Computed values

4H-SiC in P63mc, Si on C's site next to interstitial O, on the quasi-cubic site of C, net spin 1 μB at charge +1 and 0 μB at charge 0 by r²SCAN (remark: one charge is never the lowest (negative U); such values missed their lab check) -> Franck–Condon relaxation energy in charge state +1 after a vertical transition from charge state 0 0.58 eV, Huang–Rhys factor on the q = +1 potential energy surface, starting from the q = 0 structure 16, effective phonon energy ħΩ in charge state +1, along the +1/0 configuration coordinate 32 meV, Franck–Condon relaxation energy in charge state 0 after a vertical transition from charge state +1 0.83 eV, Huang–Rhys factor on the q = 0 potential energy surface, starting from the q = +1 structure 19, effective phonon energy ħΩ in charge state 0, along the +1/0 configuration coordinate 41 meV
non-crystalline In-Ga oxide of metal composition In:Ga = 2:1, O atom (bonded to 3 In and 1 Ga; 3.21 Å from the defect) at an O vacancy holding one H (charge +1; as H on metal; the missing O was bonded to 2 In and 2 Ga; nearest metals Ga at 2.0 Å, In at 2.0 Å, In at 2.2 Å, Ga at 2.5 Å and Ga at 3.7 Å) by HSE06 on r²SCAN geometries (remark: such values missed their lab check; a learned potential made the glass) -> NQCC C_Q for ¹⁷O 2.05 MHz
regular Si-N bond near the interface of nitrided SiO2 on Si(110), 0.2 Å into the amorphous SiO2 from interface 1, total charge 0, reaction: Si-N + H2 → Si-H + H-N by r²SCAN+rVV10 (remark: one path at one site in one model; may include a change elsewhere in the stack; not checked against measurements) -> relative energy of the initial state (zero: separated neutral site and H2 gas molecule) 1.04 eV, apparent activation energy relative to the separated neutral site and gas-phase H2 2.07 eV, FS energy referenced to the separated reactants, neutral site and gas-phase H2 0.26 eV
fourth transition state in the aqueous cleavage of the Si-Si bond of SiH2F-SiH3 (a cluster model of silicon) by NH2O⁻, 3 further explicit waters, etchant at 1 mol/L, associative path; at this point: H transfer by ωB97M-V/SMD//B3LYP-D4 -> IAO charge on the central Si atom 1.38 e, q_IAO(leaving Si) -0.06 e
Rh(acac)(cod) adsorbed on Rh(211) precovered with 11.2 H per nm², 1.78 nm² cell, acac: acetylacetonate, cod: 1,5-cyclooctadiene by r²SCAN+rVV10//rev-vdW-DF2 (remark: the same calculation in rev-vdW-DF2 missed its lab check on clean surfaces; the slab's lower magnetic state isn't used) -> adsorption energy ΔE_ads (exothermic negative) -3.06 eV, E_ads − E_ads(clean surface), positive if weaker 1.19 eV
two-dimensional MoS2 monolayer, one impact of a neutral 25 eV C atom, 0° incidence along the surface normal, b = 1.44 Å and b = 1.89 Å for two top-layer S atoms, Ts = 0 K, when the projectile feels the largest force by r²SCAN+rVV10 on r²SCAN geometries (remark: not checked against measurements; one trajectory, not a mean) -> relative potential energy (reference: substrate at rest, projectile far from the surface) 1.73 eV
orthorhombic HfO2 in Pca21, No. 29, (Ta_Hf + C_O) complex, charge +3, at a 3-fold site of O, C1 symmetry, local vibrational mode: the only one by r²SCAN (remark: its lab check passed, but had no case like this) -> ¹²C→¹³C isotope shift of the harmonic frequency for the defect's C atom -30.6 cm^-1
uncovered (0001) face of ruthenium, band of the umbrella of CH3 bonded to C (one mode per cell) at the reacting site before the step Et* → CH2=CH2* + H* (earlier: Et is adsorbed alone), 1.0 nm² supercell by PBEsol (remark: such values missed their lab check in r2SCAN+rVV10) -> band position (harmonic approximation) 1316 cm^-1
6-cation-layer free-standing (0001) slab of hexagonal wurtzite ZnO (P63mc), adsorption of OH⁻ at the positive polar face and H⁺ at the opposite face, each at an areal density of 3 per 36 Å², 2×2 cell by r²SCAN+rVV10 (remark: not checked against measurements) -> cation layer 1–2 spacing change vs. bulk (layer 1 at the positive polar face) 4.8 %, cation layer 2–3 spacing change vs. bulk (layer 1 at the positive polar face) 1.7 %, cation layer 3–4 spacing change vs. bulk (layer 1 at the positive polar face) 1.6 %, cation layer 4–5 spacing change vs. bulk (layer 1 at the positive polar face) 1.6 %, cation layer 5–6 spacing change vs. bulk (layer 1 at the positive polar face) 1.8 %
otherwise passivated Si(110):H surface, reaction GeCl3* + H* → GeCl2* + HCl(g) (elimination from an adsorbed fragment; the group's Cl leaves with the other site's H) at two bonded surface atoms (Si-GeCl3 and Si-H), 1.25 nm² surface cell by r²SCAN+rVV10 (remark: the saddle may be that of another motion) -> change in outward dipole moment per cell from the initial surface to the transition state 0.09 e Å, transition-state Hirshfeld charge of the reacting silicon atom -0.06 e, transition-state Hirshfeld charge of the reacting hydrogen atom 0.02 e, transition-state Hirshfeld charge of the reacting germanium atom 0.36 e, transition-state Hirshfeld charge of the reacting chlorine atom -0.17 e
3-atom Re nucleus on a Mo(110) substrate, most stable cluster geometry obtained, surface reaction not included by RPBE (remark: the same calculation in r2SCAN+rVV10 missed its lab check) -> energy gain per atom on clustering of isolated adatoms (positive if clustering is favorable) 0.15 eV, detachment energy of one atom to an isolated adatom 0.40 eV, excess energy per atom relative to the bulk metal 1.02 eV, average energy per atom needed to remove all atoms of the cluster from the surface to vacuum as free atoms 6.02 eV
wurtzite AlN in P63mc, No. 186, point defect W_Al, total magnetic moment 4 μB for q = -1 and 5 μB for q = -2 by HISS (remark: such values missed their lab check) -> Franck–Condon relaxation energy in charge state -1 after a vertical transition from charge state -2 1.12 eV, Huang–Rhys factor on the q = -1 potential energy surface, starting from the q = -2 structure 48, effective phonon energy ħΩ in charge state -1, along the -1/-2 configuration coordinate 20 meV, Franck–Condon relaxation energy in charge state -2 after a vertical transition from charge state -1 0.95 eV, Huang–Rhys factor on the q = -2 potential energy surface, starting from the q = -1 structure 39, effective phonon energy ħΩ in charge state -2, along the -1/-2 configuration coordinate 20 meV
non-crystalline Ga-Zn oxide of metal composition Ga:Zn = 1:2, O atom (bonded to 3 Zn; 2.80 Å from the defect) at interstitial H (charge -1; as a hydroxyl; nearest metals Zn at 2.4 Å, Zn at 2.5 Å, Ga at 2.6 Å, Zn at 2.7 Å and Ga at 3.2 Å) by r²SCAN (remark: such values missed their lab check; a learned potential made the glass; the structure isn't a minimum in HSE06; metals trap two of the electrons, and in HSE06 such forms are almost never as stable as charge +1; includes a lasting rearrangement of the glass) -> NQCC C_Q for ¹⁷O 4.44 MHz, electric-field-gradient (EFG) asymmetry η 0.21
amorphous InGaZnO4 with a low mass density of 5.24 g cm⁻³, O atom (neighbours Zn at 2.06 Å (which has 4 O), Ga at 2.09 Å (5 O), In at 2.15 Å (3 O), In at 2.19 Å (5 O); 4.33 Å from the defect) at an O vacancy holding one H (charge 0; as H on metal; the missing O was bonded to 2 In and 1 Ga; nearest metals Ga at 1.9 Å, In at 2.3 Å, In at 2.4 Å, In at 2.9 Å and Ga at 3.2 Å) by r²SCAN (remark: not checked against measurements; a learned potential made the glass; this form is never the stable one in HSE06) -> one-third of the trace of the ¹⁷O hyperfine tensor -104 MHz, smallest-magnitude ¹⁷O A-tensor principal component -92.0 MHz, intermediate-magnitude principal value of the ¹⁷O hyperfine tensor -93.0 MHz, principal value of A(¹⁷O) with the largest magnitude -127 MHz
cubic MgO in Fm-3m, No. 225, (N_O + Li_Mg) complex, charge +1, spin 1/2, about C1 symmetry, nucleus: N with 1 O at 1.44 Å, 1 Li at 1.90 Å and 3 Mg at 2.01 to 2.32 Å, part of the defect and with the most spin by HSE06 (remark: this charge is never the stable one) -> p-projected spin magnetization within the atom's PAW sphere 0.492 electrons
dehydrated a-SiO2 (strained, exposed Si sites, 1.4 free OH nm⁻²), surface Si atom (bonded to 4 O, and to C of the adsorbate; 1.4 Å below the adsorbate-free surface's top heavy atom) beside intact adsorbed MgCp2, areal coverage of 0.69 per square nanometer by r²SCAN ΔSCF on r²SCAN+rVV10 geometries (remark: its lab check passed, but had no case like this; one small patch, and a learned potential made the glass; the surface is metastable, as it has a lower form; partly dissociated, with a bond stretched by over 18%; at best metastable, as a reacted form is lower) -> Si 2p3/2 binding energy (referenced to the vacuum level of the adsorbate-free surface, calibrated to one measured line) 108.76 eV, Si 2p3/2 BE shift from the substrate signal -0.05 eV, Si 2p3/2 initial-state shift vs. the substrate line 0.57 eV, final-state (screening) contribution to the Si 2p3/2 binding energy shift from the substrate line -0.62 eV
bixbyite O3Y2, point defect Fe_Y, charge 0, spin 5/2, on the Y site with 6 O at a mean 2.28 Å, about S6 symmetry, nucleus: O with 1 Fe at 2.13 Å and 3 Y at 2.27 to 2.32 Å, 2.13 Å from the atom with the most spin, mean of 6 alike by HSE06 -> principal component of A(¹⁷O) with the smallest absolute value -6.83 MHz, intermediate-magnitude principal value of the ¹⁷O hyperfine tensor -7.05 MHz, principal component of A(¹⁷O) with the largest absolute value -14.1 MHz, core contribution to the ¹⁷O Fermi contact term 2.82 MHz
cubic BN (F-43m) with S on 1.56% of the N sites (1.3×10²¹ cm⁻³), periodic array of neutral dopants, at the undoped r2SCAN lattice, no spin-orbit coupling by HSE06 on r²SCAN geometries (remark: not checked against measurements) -> free electrons per dopant 1, calculated undoped host band gap 5.786 eV
cubic Ni3Si in Pm-3m, No. 221, point defect Au_Si by r²SCAN -> QTAIM atomic charge q(Au) -0.53 e, atomic magnetic moment of gold 0.02 Bohr magnetons, relaxation volume 8.6 Å3, shortest Au-Ni interatomic distance 2.54 Å
pre-reactive complex of the gas-phase protonolysis reaction CoCl2 + (CH3)2NNH2 -> Co(CH3N(CH3)NH)Cl + HCl, spin-3/2 state by ωB97X-D3(BJ) -> distance between the Co and Cl atoms whose bond is broken in the reaction 2.18 Å, Mayer bond order of the Co–Cl bond broken in the reaction 0.88, distance between the H and N atoms whose bond is broken in the reaction 1.02 Å, Mayer bond order of the H–N bond broken in the reaction 0.97, Co–N separation for the bond created by the reaction 2.08 Å, Co-N Mayer bond order (bond formed by the reaction) 0.44
O-site F dopant in amorphous InGaZnO (In/Ga/Zn = 5/1/3), oxygen site, original nearest neighbors: Zn 1.99 Å, In 2.05 Å, In 2.09 Å by HSE06 (remark: a learned potential made the glass; not checked against measurements; one site in one model) -> Fermi level, counted upwards from the conduction band minimum, at which the ion takes two electrons and parts into a neutral O vacancy and a distant ion (charge +1) 0.49 eV
gaseous CuCp(PH3), name: (cyclopentadienyl)(phosphine)copper by G0W0@ωB97X-D3(BJ)//ωB97X-D3(BJ) (remark: not checked against measurements) -> electron binding energy of occupied level 13, numbered downward from the highest with degenerate levels taken together 21.9 eV, electron binding energy of occupied level 14, numbered downward from the highest with degenerate levels taken together 26.1 eV
zircon-type O4SiZr, (V_O + V_O) complex, charge +1, spin 1/2, about C2v symmetry, nucleus: O with 1 Si at 1.63 Å and 2 Zr at 2.05 to 2.29 Å, 5.52 Å from the atom with the most spin, mean of 2 alike by HSE06 -> p-projected spin magnetization within the atom's PAW sphere 0.002 electrons
uncovered (0001) face of cobalt, N atom (bonded to N) of intact adsorbed N2, areal coverage of 1.19 per square nanometer by PBEsol ΔSCF on r²SCAN+rVV10 geometries -> N 1s binding energy (referenced to the Fermi level, calibrated to one measured line) 398.81 eV
isolated Mn atom on a graphene sheet under 1.5% in-plane biaxial tensile strain by rev-vdW-DF2 (remark: the same calculation in r2SCAN+rVV10 missed its lab check on barriers) -> adatom migration barrier for hopping in the most favorable direction 0.054 eV
gaseous Sc(OEt)3, name: triethoxoscandium by G0W0@ωB97X-D3(BJ)//ωB97X-D3(BJ) (remark: not checked against measurements) -> electron binding energy of occupied level 13, numbered downward from the highest with degenerate levels taken together 29.5 eV, electron binding energy of occupied level 14, numbered downward from the highest with degenerate levels taken together 38.4 eV
clean Pt(111) single-crystal surface, ordered monolayer of the alkyne C10H18 (R-C≡CH → RCC* + ½ H2, R = octyl), 4.28 molecules/nm², 2 per cell by rev-vdW-DF2 (remark: this kind of calculation missed its lab check; such tilts were far too large) -> average angle between the molecular tails and the surface normal 41 degrees
Ag-for-Si substitution at the (011) twin boundary of MnP-structure NiSi, solute coverage of 1.51 nm⁻² by r²SCAN + Landauer transport (remark: this method missed its lab check on pure metals' clean boundaries; the solute hardly binds there; the solute's site lies off the boundary plane; may not be converged) -> ΔγGB (specific resistance change from the clean GB) 0.55 fΩ m², area-normalized resistance 2.39 fΩ m², ⟨R⟩, average electron reflection probability 57.3 %, Landauer conductance per unit area 0.2400 ×10¹⁵ S/m²
F-43m 3C-SiC with In impurities filling 3.7% of the C sites (N_In = 1.8×10²¹ cm⁻³), periodic neutral impurities, r2SCAN lattice of the undoped host, spin-orbit coupling neglected by LAK on r²SCAN geometries (remark: the same calculation in HSE06 missed its lab check) -> calculated energy gap change due to doping, between the band edges of host character 0.202 eV
orthorhombic Si2Ti in Fddd, No. 70, freestanding 3.1 nm thick membrane with (111) surface orientation, made, cell axes a, b, c in order of increasing length, atomic layers: 50, termination: Si on both faces, unrelaxed outermost Si–Si interlayer spacing: 0.28 Å by PBEsol on rescaled r²SCAN geometries (remark: not checked against measurements; partly reconstructed from the ideal cut) -> per-atom excess energy E_exc vs. bulk (0 K, extra atoms vs. diamond Si) 0.114 eV per atom, excess energy per unit nominal surface area at 0 K with diamond-structure silicon as the reference for surplus atoms 2.04 J m-2
WOCl4 adsorbed on (112)-oriented, Si-terminated tetragonal WSi2 after prior adsorption of 6.4 Cl atoms/nm², 1.24 nm² surface supercell by rev-vdW-DF2 (remark: the surface itself rearranges; the layer has a lower arrangement that the search missed; may include a further rebuilding of the surface) -> net atoms-in-molecules (AIM) charge of the adsorbate -0.17 e, adsorption-induced work function shift Δφ 0.40 eV, highest harmonic vibrational frequency of the adsorbate 1018 cm^-1
non-crystalline Ga-Zn oxide of metal composition Ga:Zn = 2:1, Ga atom (bonded to 4 O; 3.25 Å from the defect) (the lower in coupling of 2 such) at an O vacancy holding two H (charge 0; as two H on metals; the missing O was bonded to 2 Ga and 1 Zn; nearest metals Ga at 2.0 Å, Zn at 2.0 Å, Ga at 2.3 Å, Ga at 3.2 Å and Ga at 3.2 Å) by LAK on r²SCAN geometries (remark: such values missed their lab check; a learned potential made the glass) -> C_Q(⁷¹Ga) 6.9 MHz